Computed values

At the PBEsol level, 3C-SiC (space group F-43m) shows a bulk elastic modulus of 222 GPa. Experimentally, it has a bulk modulus of 220 GPa (β).
At the PBEsol level, NiRu (space group P4/mmm) shows a density of electronic states g(E) within roughly 0.2 eV on either side of the Fermi level of 1.366 states/eV per atom, a direction-averaged Drude plasma frequency of 7.502 eV, a ħω_p,ab of 7.693 eV, an ωp ∥ c of 7.103 eV, a ⟨ρλ⟩ (orientational average) of 4.392 10⁻¹⁶ Ω m² and a basal-plane ρλ of 4.338 10⁻¹⁶ Ω m².
According to SevenNet-0 (machine-learned potential), rocksalt HfN (space group Fm-3m) (+3% biaxial strain in the (001) plane) has an energy difference ΔE with respect to the unstrained lattice of 30.58 meV per atom and an average in-plane stress (tensile positive) of 13.16 GPa.
At the MACE-MPA-0 (machine-learned potential) level, Ag2BC2 (space group I4/mmm) (remark: doubtful: it relaxed to a cell whose proportions differ from the given one's by over 8%) shows a cell volume per atom of 12.0 Å³ per atom.